Calculated properties

We ran r2SCAN on Rb2GeTe3O12 (R-3m, #166) and found that its m_e* (DOS) is 0.29 m_e, its effective density of states for electrons at T = 300 K is 3.9e+18 cm⁻³, its energy separation to the next conduction band is 4.12 eV, its hole effective mass is 3.2 m_e, its hole DOS effective mass is 7.8 m_e and its effective valence band density of states (300 K) is 5.5e+20 cm⁻³.

When AlSnF5 (Immm, #71) is calculated with r2SCAN, the m_e* (DOS) is 1.4 m_e, the effective density of states for electrons at T = 300 K is 3.9e+19 cm⁻³, the energy separation to the next conduction band is 1.66 eV, the hole effective mass is 3.0 m_e, the hole DOS effective mass is 13 m_e and the effective valence band density of states (300 K) is 1.2e+21 cm⁻³.

We ran r2SCAN on Ca2Sb2O2Se3 (C2/m) and found that its m_e* (DOS) is 0.76 m_e, its effective density of states for electrons at T = 300 K is 1.7e+19 cm⁻³, its energy separation to the next conduction band is 1.32 eV, its hole effective mass is 0.27 m_e, its hole DOS effective mass is 0.40 m_e and its effective valence band density of states (300 K) is 6.3e+18 cm⁻³.

When aluminium antimonate (I41md, #109) is calculated with r2SCAN, the m_e* (DOS) is 0.33 m_e, the effective density of states for electrons at T = 300 K is 4.7e+18 cm⁻³, the energy separation to the next conduction band is 2.35 eV, the hole effective mass is 1.5 m_e, the hole DOS effective mass is 1.4 m_e and the effective valence band density of states (300 K) is 4.4e+19 cm⁻³.